First-principles data

## CsSb2I7 [#42]
r2SCAN+rVV10 results
remark: without LO-TO splitting
highest optical phonon frequency at Γ: 189 cm-1

## NaHg2InTe4 [#82], temperature: 600, bands: hse06, carriers: holes, doping: 19
strained cells' stresses (r2SCAN) results
input longitudinal modulus for the AMSET calculation: 43 GPa

## Cu4Mg2HfTiO8 [#5]
r2SCAN results
formation enthalpy: -2.3 eV/atom

## kawazulite (Bi2Te2Se)
r2SCAN+rVV10 results
calculated band gap: 0.5 eV
experiment: band gap 0.3 eV (n-type)